TASK predicts that O vacancy in the vicinity of the a-InGaZnO4/a-Al2O3 interface (site in the amorphous Al2O3 film, 3.2 Å off interface 1, CN = 4 (Al)) (remark: one site in one model; shallow levels aren't counted; the defect moves or rebonds away from this site; a lower structure may be missing) has a stable charge state across the a-InGaZnO4 band gap of 2 e.

ωB97X-D3(BJ) predicts that gaseous Zr(OH)⁻ (triplet, anion of: hydroxozirconium) has a Hirshfeld partial charge on zirconium of -0.67 e, a Hirshfeld charge on the OH ligand of -0.33 e, an integrated spin density on the Zr atom (Hirshfeld partitioning) of 1.97 and a sum of Hirshfeld spin populations on O and H of the hydroxo ligand of 0.03.

RPBE on r²SCAN+rVV10 geometries gives Li single atom on defective free-standing 1H-MoSe2 monolayer with a four-atom vacancy (1 Mo + 3 neighbouring Se) cut from the upper side (remark: the same calculation in r2SCAN+rVV10 missed its lab check) a depth of the deepest binding site below the free-atom energy (positive if bound) of 2.39 eV, an energy at the penetration transition state, referenced to the free atom of -2.20 eV, an energy at the most stable site relative to an adatom on the pristine sheet of -1.31 eV and an energy at the top of the pass-through path measured from the adatom state on the pristine monolayer of -1.11 eV.

rev-vdW-DF2 gives the surface reaction HF_ad → F_ad + H_ad on the mixed Ru–Si termination of RuSi(110) (structure type CsCl) (remark: not checked against measurements) a reaction energy relative to isolated adsorbed species, without coadsorbate interactions of -0.85 eV.

rev-vdW-DF2 with spin-orbit coupling predicts that a stack of MoS2, WS2 and WS2 (bottom to top) in AbA CaC BcB stacking (site letters run upward, cations lowercase and anions uppercase, layers constrained to equal in-plane lattice constants) (remark: not checked against measurements) has a fraction of the CBM state localized on layer 2 from the bottom of 40 % and a fraction of the CBM state localized on layer 3 from the bottom of 29 %.

GGA-PBEsol predicts that wurtzite-structure AlN containing 33.3 at.% magnesium and 16.7 at.% vanadium relative to total cations (stress-free, Al24Mg16V8N48 SQS supercell, one configuration, monodomain) (remark: the same calculation in r2SCAN+rVV10 missed its lab check; the gap is narrow, which makes responses unsure; functionals disagree widely) has a piezoelectric strain coefficient d33 of 26.8 pm/V and a d33,f with in-plane substrate clamping, along c of 15.23 pm/V.

HSE gives Sn on La's site in hexagonal La2O3 (P-3m1) (in its lowest form at each charge) (remark: not checked against measurements) a charge-state -1 relaxation volume, Fermi level pinned to the valence band edge of 2.6 Å3, an Ω_rel for q = -1 with EF at the conduction-band minimum of 1.8 Å3, a dΔE_f/dε for (001) in-plane biaxial strain (positive in tension), q = -1, εF = 0 at the VBM of -46 meV/% and a strain derivative of the defect formation energy under uniaxial tension along [100], charge state -1, Fermi level at the VBM of -8 meV/%.

r²SCAN+rVV10 gives SiMe(OMe)3 adsorbed on α-cristobalite SiO2(101) with 4.9 single silanols per nm² (associative (non-dissociative) adsorption at 0.61 nm⁻²) a deformation energy of the substrate of 0.32 eV, an adsorbate strain energy (distortion/interaction analysis) of 0.21 eV, an interaction term of the adsorption energy, with adsorbate and surface in their deformed geometries of -1.63 eV and a ΔEc,nl on adsorption (nonlocal dispersion term) of -0.39 eV.

r²SCAN+rVV10 on r²SCAN geometries predicts that one impact of a neutral 35 eV Ar atom on Si(100)-2×1 fully covered by Cl-Si-Si-Cl dimers (incident along the normal, aimed at a point 0.1 Å from the highest atom, which is Cl, on a line that passes 0.10 Å from Cl 1.9 Å above the top and 0.67 Å from Si at the top, slab at 0 K, at the moment of the greatest force on the projectile) (remark: not checked against measurements; one trajectory, not a mean) has an E_pot relative to the resting slab plus the isolated projectile of 18.69 eV.

CCSD(T)//PBE0-D3(BJ) predicts that the gas-phase reaction Ti(OMe)3(OtBu) → Ti(OMe)2(OtBu) + OMe (remark: not checked against measurements) has a bond-breaking enthalpy at 298 K of 400.1 kJ mol⁻¹.

ωB97X-D3(BJ) gives gaseous YH(NHMe)2⁺ (doublet, cation of: hydridobis(methylamido)yttrium) a lowest Hirshfeld spin population on one methylamido ligand of 0.05 and a highest Hirshfeld spin population on one methylamido ligand of 0.93.

r²SCAN gives an N atom (bonded to 5 Ti at 2.11 to 2.16 Å; in the electrode's outer plane) in a stack of amorphous Ta2O5 between TiN(001) electrodes with 5.2 more O per nm² (remark: one small model of the interface) a ground-state Bader charge of N of -1.68 e.

HSE06//r²SCAN+rVV10 gives surface-hydroxylated bixbyite In2O3(111) (3.4 × 10¹⁴ bridging OH/cm²) after HF uptake of 2.3 × 10¹⁴ cm⁻² (in-plane supercell area: 1.78 nm2) (remark: a rebuilt layer, which a real surface needn't reach) a vacuum level shift relative to the unmodified surface, referenced to the electrostatic potential deep in the slab of 1.21 eV.

r²SCAN ΔSCF on r²SCAN+rVV10 geometries predicts that a Ta atom (bonded to 5 Cl, and to O of the surface) of intact adsorbed TaCl5 on amorphous InGaZnO4 with 6.9 OH groups/nm² (coverage 0.86 × 10¹⁴ cm⁻²) (remark: not checked against measurements; one small patch, and a learned potential made the glass; the surface is metastable, as it has a lower form; at best metastable, as a reacted form is lower; a bond of the surface opens; less sure for a transition metal in a compound) has a Ta 4f7/2 initial-state shift vs. Ta bound to 5 Cl in TaCl5(g) of -1.43 eV.

ωB97M-V/SMD//B3LYP-D4 gives the intermediate in the aqueous cleavage of the Si-O bond of SiH2(SiH3)-OH (a cluster model of silicon) by HF2⁻ (3 further explicit waters, etchant at 1 mol/L, associative path; at this point: adduct) a WBI(Si–O_leaving) of 0.48, an intrinsic atomic orbital (IAO) charge on the Si center of 0.90 e, an IAO charge on the leaving O of -0.84 e and a Wiberg bond index of the newly formed Si–F bond of 0.36.

RPBE on r²SCAN+rVV10 geometries predicts that Ca adatom on a free-standing h-BN monolayer with a 21.8° 5-7 grain boundary with B-B bonds (remark: not checked against measurements) has a permeation barrier through the sheet from the upper side, relative to the adsorption site where the atom lands of 4.97 eV and an Eb(bottom→top) through the sheet, referenced to the landing site of 4.75 eV.

rev-vdW-DF2 gives the band of the Ge-Si stretch of SiH3 bonded to Ge (one mode per cell) at the reacting site after the step SiH4(g) → SiH3* + H* (at two bonded surface atoms (bare Ge and bare Ge)) on otherwise H-covered Ge(110) (1.4 nm² cell) (remark: not checked against measurements; the product may have lower forms) an IR intensity per cell with the field normal to the surface of 0.0 km/mol.

harmonic transition-state theory on RPBE//rev-vdW-DF2 predicts that the reaction cyclo[CH(SiCl3)CHCHCHCH]* → cyclo[CH(SiCl2)CHCHCHCH]* + Cl* on Si-terminated TiSi(210) (axes b < c < a) (remark: the reactant is unbound in this method, so this means little) has a lg(k_fwd/s⁻¹) at 200 °C of -1.8, a lg(k_fwd/s⁻¹) at 300 °C of 0.5 and a lg(k_fwd/s⁻¹) at 400 °C of 2.1.

r²SCAN predicts that a Ga atom (bonded to 5 O; 2.82 Å from the defect) at interstitial H (charge -1; as H on metal; nearest metals Ga at 1.7 Å, Ga at 1.8 Å, Ga at 2.3 Å, Ga at 2.8 Å and In at 3.3 Å) in amorphous indium-gallium oxide (1:5 In:Ga) (remark: such values missed their lab check; a learned potential made the glass; usually not the lowest form at this charge) has a ⁷¹Ga quadrupole coupling constant (C_Q) of -19.9 MHz and a η (EFG) of 0.86.

r²SCAN on r²SCAN+rVV10 geometries gives reacted SiMe2(NMe2)2 (turned into C6H19N2Si (with H from the slab, with no bond to the surface)) on TiN(111), with a full layer of O in the places of the next N, and H on one O in three (coverage 1.08 per nm²) (remark: an idealized termination; other products may be lower) a work function after adsorption of 1.85 eV.

r²SCAN+rVV10 gives the reaction Si-C + H2O → Si-OH + H-C of one molecule with one Si-C bond in amorphous SiOCN with 11 at.% H (Si40O40N18C10H14 model) (at one 1.86 Å bond picked as typical, with the attacked Si bonded to 2 O, 1 N and 1 C, and the leaving C to 2 H and 2 Si at angles of 109°, 110° and 112° to the bond, at the transition state) (remark: the glass is a bond-switching model) an imaginary frequency (rest of the glass fixed) of 1038 cm-1, a Si(attacked)–C(leaving) distance of 2.18 Å, a Si–O distance (attacked atom to the molecule's O) of 1.81 Å, a distance d(O–H) between the molecule's O and the H being transferred of 1.24 Å and a distance between the leaving-group carbon and the transferring hydrogen of 1.32 Å.

r²SCAN on r²SCAN+rVV10 geometries gives a Ti atom (bonded to 4 Cl, and to 2 N of the surface) of intact adsorbed TiCl4 on clean AlN(10-10) (coverage 1.08 × 10¹⁴ cm⁻²) (remark: partly dissociated, with a bond stretched by over 18%; less sure, as electrons probably drifted into a level that the hole pulls down) a net Bader charge of the core-ionized titanium atom, core-hole charge included of 1.67 e and a Bader electrons gained by the adsorbate upon core-hole creation (overestimates the charge transfer) of 0.94.

a collision-limit estimate on r²SCAN-D4//PBE0-D3(BJ) gives the gas-phase reaction Sr(mmp)2 → Sr(mmp) + mmp (mmp: 1-methoxy-2-methyl-2-propoxo) (remark: not checked against measurements) a log10 of the upper limit to the high-pressure-limit rate constant (s⁻¹) at 200 °C of -24.2, a log10 of the upper limit to the high-pressure-limit rate constant (s⁻¹) at 300 °C of -16.4 and a log10 of the upper limit to the high-pressure-limit rate constant (s⁻¹) at 400 °C of -10.8.

HSE06 on r²SCAN geometries gives an O atom (bonded to 2 Ga and 1 Zn at 1.80 to 1.96 Å) in amorphous indium gallium zinc oxide with an atomic ratio of In:Ga:Zn = 1:1:2 (defect-free quenched configuration #5) (remark: such values missed their lab check; a learned potential made the glass) a ¹⁷O quadrupole coupling constant (C_Q) of 6.03 MHz.